Simulation summary

1. 2H-tungsten diselenide (P6$_{3}$/mmc, No. 194), Cr$_{i}$: r2SCAN+rVV10 Bader charge of the Cr atom (defect charge +2) 1.16 e, Bader charge of the Cr atom (defect charge +1) 0.97 e
2. am-InGaZnO$_{4}$, In atom (with a share of the trapped electrons; neighbours O at 2.08, 2.19, 2.27 and 2.47 Å; nearest metal In at 2.82 Å; 1.87 Å from the defect) at an O vacancy (charge 0; the missing O was bonded to 3 In and 1 Ga; nearest metals In at 1.9 Å, In at 2.0 Å, In at 2.5 Å, Ga at 2.5 Å and Ga at 2.9 Å): HSE06 ΔSCF on r2SCAN geometries (remark: not checked against measurements; a learned potential made the glass) core-level In 3d binding-energy shift (relative to its element's mean in the defect-free film) -0.49 eV
3. Al/Ir-terminated IrAl(110) with adsorbed Al(CH$_{3}$)Cl$_{2}$: rev-vdW-DF2 shortest bond from adsorbate Al to surface Ir 2.47 Å, shortest bond from adsorbate Al to surface Al 3.03 Å, shortest bond from adsorbate Cl to surface Ir 2.54 Å, shortest bond from adsorbate Cl to surface Al 2.44 Å, Al-C bond length within the adsorbate 1.95 Å, C-H bond length within the adsorbate 1.10 Å
4. OH⁻ attack on SiHF$_{2}$-H in water leading to Si–H cleavage, 3 further explicit waters, etchant at 1 mol/L, associative path: PBE0-D3(BJ)/SMD//B3LYP-D4 (remark: this method missed its lab check; another path, with a much lower barrier, may be taken instead) Gibbs energy barrier at 25 °C (largest rise from the reactants or any minimum reached first) 71.4 kJ/mol, log10 of the Eyring rate per bond in s⁻¹ (25 °C, 1 mol/L of etchant) 0.3
5. amorphous 2:3:1 indium-gallium-zinc oxide, In atom (bonded to 6 O; 3.03 Å from the defect) at interstitial H (charge -1; as H on metal; nearest metals In at 1.8 Å, In at 2.1 Å, Ga at 2.9 Å, In at 3.0 Å and Ga at 3.4 Å): r2SCAN meta-GGA (remark: not checked against measurements; a learned potential made the glass; usually not the lowest form at this charge; without the cell's charged background, about 0.2 eV higher per unit of positive charge; with the core hole its sign may differ) initial-state In 1s binding-energy shift (relative to its element's mean in the defect-free film) -0.15 eV, initial-state In 1s binding-energy shift (relative to the same atom without the defect) -0.32 eV
6. tetragonal Ir$_{5}$Mg$_{2}$SiB$_{2}$ (P4/mbm, No. 127), r2SCAN structure: GGA-PBEsol ballistic conductance per area (across the (001) plane) 0.369 ×10¹⁵ S/m², ballistic conductance per area (across the (100) plane) 0.227 ×10¹⁵ S/m², ballistic conductance per area (across the (110) plane) 0.219 ×10¹⁵ S/m², ballistic conductance per area (across the (101) plane) 0.360 ×10¹⁵ S/m², ballistic conductance per area (across the (111) plane) 0.353 ×10¹⁵ S/m²
7. pristine TiN(100), O atom (bonded to H and C, and to Ti of the surface; donating an H bond to N) of intact adsorbed EtOH, coverage 0.86 per nm²: r2SCAN on r2SCAN+rVV10 geometries Bader charge of O (ground state) -1.24 e
8. the gas-phase dissociative electron attachment e⁻ + BH(NH2) → B(NH2) + H⁻: B2GP-PLYP-D3(BJ)//ωB97X-D3(BJ) (remark: not checked against measurements) thermochemical threshold energy at 0 K 2.51 eV
9. C15 LaPt2 (Fd-3m), r2SCAN structure: HSE06 + Boltzmann transport with a constant mean free path (remark: not checked against measurements) transverse orbital magnetoresistance Δρ/ρ (averaged over three axes, with field times mean free path at 100 T nm) 1.7 %, transverse orbital magnetoresistance Δρ/ρ (averaged over three axes, with field times mean free path at 1000 T nm) 65 %, longitudinal orbital magnetoresistance Δρ/ρ (averaged over three axes, with field times mean free path at 100 T nm) 0.58 %, longitudinal orbital magnetoresistance Δρ/ρ (averaged over three axes, with field times mean free path at 1000 T nm) 14 %
10. clean monoclinic HfO$_{2}$($\bar{1}$11) slab, surface O atom (bonded to 2 Hf, and to C of the adsorbate; level with the adsorbate-free surface's top heavy atom) beside intact adsorbed acetic acid, coverage 0.76 per nm²: HSE06 ΔSCF on r2SCAN+rVV10 geometries (remark: its lab check passed, but had no case like this; at best metastable, as a reacted form is lower) core-level O 1s binding energy (from the vacuum level of the adsorbate-free surface, calibrated to one measured line) 536.61 eV, core-level O 1s binding-energy shift (relative to the substrate's own line) 1.12 eV
11. C$_{2}$H$_{4}$(ads) → CH$_{2}$CH(ads) + H(ads) on CoSi$_{2}$(110) with mixed Co/Si termination: rev-vdW-DF2 (remark: this method missed its lab check) activation barrier from the adsorbed reactant 1.07 eV, energy of the transition state relative to the gas-phase reactant -0.35 eV
12. one Rh atom on free-standing monolayer 1H-MoS2 with a 21.8° tilt boundary of pentagons and heptagons, with Mo-Mo bonds: r2SCAN+rVV10 (remark: this method missed its lab check) binding energy (at its deepest site, against the free atom, positive if bound) 5.15 eV, energy relative to the free atom (at the transition state for passing through) -3.67 eV, energy relative to bulk Rh (at its deepest site) 0.64 eV, energy relative to bulk Rh (at the transition state for passing through) 2.12 eV, energy relative to an adatom on the pristine sheet (at its deepest site) -2.16 eV, energy relative to an adatom on the pristine sheet (at the transition state for passing through) -0.69 eV
13. wurtzite AlN with Ca on 16.7% of the cation sites and Hf on 16.7% of the cation sites, (0001) film at -2% biaxial strain, one quasi-random Al32Ca8Hf8N48 cell: r2SCAN+rVV10 (remark: this method missed its lab check) optical permittivity perpendicular to c 4.95, optical permittivity along c 5.11
14. amorphous Ta$_{2}$O$_{5}$ with 4.7 OH/nm², trimethoxy(propyl)silane adsorbed, 1.27 nm² cell: r2SCAN+rVV10 (remark: not checked against measurements; one patch of a glass that a learned potential made; the slab has a lower form) molecular adsorption energy (negative if bound) -1.62 eV
15. one Bi atom on free-standing pristine monolayer 1T-HfSe2: r2SCAN+rVV10 (remark: not checked against measurements; may not be converged; assumes that the spin changes freely) barrier to pass through the sheet from where it lands 3.27 eV
16. amorphous In-Ga-Zn oxide (In:Ga:Zn = 1:1:2), Zn atom (neighbours O at 1.88, 1.91 and 2.00 Å; H at 1.80 Å; nearest metal In at 3.05 Å; 1.8 Å from the defect) at an O vacancy holding two H (charge +2; as one H on metal and a hydroxyl; the missing O was bonded to 1 In, 1 Ga and 2 Zn; nearest metals In at 2.0 Å, Zn at 2.2 Å, Zn at 2.4 Å, Ga at 2.6 Å and Zn at 3.5 Å): r2SCAN meta-GGA (remark: such values missed their lab check; a learned potential made the glass; includes a lasting rearrangement of the glass) quadrupole coupling C_Q of ⁶⁷Zn -27.9 MHz, field-gradient asymmetry η 0.29